## tetragonal PtB(1 0 0) slab [I4/mmm, no. 139], thickness t = 3.8 Å
DFT (PBEsol) results
work function φ: 5.20 eV